DFT-r2SCAN gives BaSrPb (Pnma) a volume of 42.4 A^3/atom.
DFT-r2SCAN predicts that CaCu<sub>4</sub>Au (P-6m2) has a lowest principal value of ρ<sub>e</sub>-ph at 300 K from the r2SCAN functional of 5.01 μΩ cm, a maximum-to-minimum directional resistivity ratio from the r²SCAN functional of 1.97, a phonon-limited resistivity at 77 K from the Ziman formula (r2SCAN) of 1.38 μΩ cm, a phonon-limited (1/ρ)(dρ/dT) at T = 300 K from r2SCAN of 0.352 % per K, a Drude relaxation time at 300 K (r2SCAN) of 17.5 fs and an unscreened plasma frequency ω<sub>p</sub> from the r²SCAN functional of 6.13 eV.